{"formula": "K2PtTeSe", "sg": "Imm2", "xc": "r²SCAN+rVV10", "volume [Å³/atom]": 29.1}
{"formula": "Ba2MnNbO6", "sg": "Pnma, No. 62", "xc": "r²SCAN+U", "volume [Å³/atom]": 13.5}
{"formula": "Y6Fe2Ga", "sg": "Immm, No. 71", "xc": "r2SCAN", "volume [Å³/atom]": 25.5}
{"formula": "CuPt2RhO6", "sg": "Cmmm", "xc": "r2SCAN", "volume [Å³/atom]": 11.1}
{"formula": "CsZnBr3", "sg": "C2/m, No. 12", "xc": "r²SCAN+rVV10", "volume [Å³/atom]": 34.3}
{"formula": "Mg3RhPt2", "sg": "P4/mmm, No. 123", "xc": "r2SCAN", "volume [Å³/atom]": 15.1}
{"formula": "EuMoO4Br", "sg": "P-1", "xc": "r2SCAN", "volume [Å³/atom]": 18.6}
{"formula": "C14H16O4", "sg": "P-1", "xc": "r²SCAN+rVV10", "volume [Å³/atom]": 8.6}
{"formula": "Sb3Se4", "sg": "C2/m, No. 12", "xc": "r²SCAN+rVV10", "volume [Å³/atom]": 27.6}
{"formula": "Nb10Ge6S", "sg": "P-31m", "xc": "r2SCAN", "volume [Å³/atom]": 16.4}
{"formula": "CaRu2SiC", "sg": "Cmcm", "xc": "r2SCAN", "volume [Å³/atom]": 15.1}
{"formula": "TiMnPd6", "sg": "P4/mmm", "xc": "r2SCAN", "volume [Å³/atom]": 14.8}